First-principles data

Nb2MoO8 (P1), point defect Va_Mo by r2SCAN with HSE06 band edges -> transition level above valence band (+2/+1) 0.38 eV, transition level below conduction band (+2/+1) 2.91 eV, transition level above valence band (-1/-2) 1.74 eV, transition level below conduction band (-1/-2) 1.56 eV, transition level above valence band (-2/-6) 2.60 eV, transition level below conduction band (-2/-6) 0.69 eV
CaCN2 (R-3m), point defect S_N by r2SCAN with HSE06 band edges -> transition level above valence band (+1/0) 2.66 eV, transition level below conduction band (+1/0) 2.16 eV, transition level above valence band (0/-1) 2.86 eV, transition level below conduction band (0/-1) 1.96 eV